Computed values

1. RbZn(HSeO3)2Br [P2/c, #13]: r²SCAN elastic constant (C46) -0.5 GPa